Compound & Space group & Case & Theory & Remark & Result \\
\hline
MgCd6Se3Te4 & R3m, #160 & Bi incorporated on the Cd sublattice (site 5 of 6), 1 out of 18 & r2SCAN meta-GGA & - & net μ_spin per cell 0.964 Bohr magnetons; highest spin magnetic moment among all atomic sites 0.365 Bohr magnetons \\
cubic Laves phase EuPt2 & - & Co incorporated on the Pt sublattice, 1 out of 16 & DFT (PBEsol) & doubtful & net μ_spin per cell 55.78 Bohr magnetons \\
CuFeI4 & C2 & neutral I vacancy (site 2 of 2), 36-atom cell & BEEF-vdW & doubtful: the moment doesn't fit the electron count, so bands are partly filled on this k-mesh & net μ_spin per cell 0.727 Bohr magnetons; highest spin magnetic moment among all atomic sites 3.400 Bohr magnetons \\
clinopyroxene MgGeO3 & C2/c & Mo substituting for Ge, 1 in 8 & vdW-DF-cx & - & net μ_spin per cell 1.995 Bohr magnetons; highest spin magnetic moment among all atomic sites 1.506 Bohr magnetons \\
CuGaCl2I2 & P1, #1 & neutral vacancy on the Cu sublattice, simulation box of 36 atoms & r²SCAN+rVV10 & doubtful & net μ_spin per cell 1 Bohr magnetons \\
LaCuW2O8 & P-1, #2 & N incorporated on the O sublattice (site 7 of 8), 1 out of 16 & r²SCAN+rVV10 & - & net μ_spin per cell 1 Bohr magnetons; highest spin magnetic moment among all atomic sites 0.492 Bohr magnetons \\
SnGaF5 & C2/c, #15 & Bi incorporated on the Sn sublattice, 1 out of 4 & r2SCAN meta-GGA & - & net μ_spin per cell 1 Bohr magnetons; highest spin magnetic moment among all atomic sites 0.355 Bohr magnetons \\
SiC & P3m1 & Zn substituting for Si (site 4 of 5), 1 in 20 & DFT-LDA & doubtful: the moment doesn't fit the electron count, so bands are partly filled on this k-mesh & net μ_spin per cell 0.615 Bohr magnetons; highest spin magnetic moment among all atomic sites 0.115 Bohr magnetons \\